Calculated properties

DFT-r2SCAN gives MoO2F2·H2O (P21/m) a net magnetization of 0.0 μ_B/atom.
DFT-HSE06 predicts that monoclinic TiNbSbO₆ (P2₁/c) has a computed direct band gap of 3.26 eV.
DFT-PBEsol predicts that cubic V₁₄RuAs (Pm3̄m) has an average linear CTE at 300 K from full quasi-harmonic PBEsol calculations of 8.2 ×10⁻⁶ K⁻¹ and a proportion of the expansion from γ > 0 modes offset by γ < 0 modes at 300 K in PBEsol of 0.0 %.
r²SCAN+rVV10 predicts that hexagonal NbSb (P6₃/mmc) has a volume of 21 A^3/atom.
PBEsol with the coupling to phonons, with spin-orbit coupling predicts that cubic LuAgPb (F4̄3m) has a Sommerfeld constant γ calculated with spin-orbit interaction of 1.21 mJ/(mol K²).
r²SCAN, for the best-conducting or the mean polarisation gives hexagonal YZnSi (P6₃/mmc) a ħω_p of the lowest plasmon (most conductive polarisation or polarisation average) of 14.93 eV.
DFT-HSE06 gives monoclinic KAu(IO₃)₄ (C2) a computed energy gap of 3.8 eV.
DFT-r2SCAN predicts that orthorhombic Co₂Rh₂CuB₂ (Cmmm) has a volumetric mass density of 9.55 g/cc, an energy relative to the most stable decomposition products of 160 meV atom⁻¹, a cohesion energy of 5.32 eV per atom and a total density of states (TDOS) at EF of 0.76 per eV per atom.
DFT-HSE06 predicts that triclinic ZnMoO₄·H₂O (P1̄) has a computed direct band gap of 5.30 eV.
DFT-r2SCAN gives LiBiOI2 (P4/nmm) a m*_DOS,e of 0.58 m_e, an effective electron mass mn* in the direction of lowest mass of 0.21 m_e, an effective electron mass mn* in the direction of largest mass of 44.21 m_e, an energy of the next band above the CBM at the same k-point, relative to the CBM of 0.97 eV, a density of states effective mass of holes mdh of 5.43 m_e and a lowest hole effective mass in any crystal direction of 0.74 m_e.
HSE06 with spin-orbit coupling gives tetragonal Y₂Sc₂Pb₂C (I4/mmm) a HSE06 band gap including spin–orbit coupling of 0.00 eV and a topological energy gap from the HSE06 hybrid functional of 0.00 eV.
PBEsol, quasi-harmonic to first order predicts that filled skutterudite LaOs₄P₁₂ has an orientationally averaged linear TEC α at T = 300 K (GGA-PBEsol) of 6.0 ×10⁻⁶ K⁻¹, an average αL (PBEsol, 300–1000 K) of 7.0 ×10⁻⁶ K⁻¹, an average Grüneisen parameter at 300 K (PBEsol) of 1.46 and an αV BT (300 K, PBEsol) of 3.35 MPa/K.